Calculated properties

ScTe (No. 194), (0001) in-plane biaxial strain of +1.6%, no out-of-plane cell relaxation / HSE06 / density of states within about 0.2 eV of the Fermi level: 0.447 states/eV per atom / energy relative to the unstrained cell: 5.739 meV/atom / mean in-plane stress, positive in tension: 2.216 GPa
Y₂In₂GaN₅ (No. 166) / PBEsol / elastic constant C13: 97.12 GPa / elastic constant C33: 323.1 GPa / elastic constant C44: 71.16 GPa / Poisson's ratio (Hill average): 0.325 / longitudinal speed of sound in a polycrystal: 6.142 km/s / transverse speed of sound in a polycrystal: 3.129 km/s
SnBiF₅ (No. 15) / r2SCAN (remark: without LO-TO splitting) / top optical phonon: 503 cm-1
LaScNiCu (No. 38) / PBEsol / volume: 19.7 Å³/atom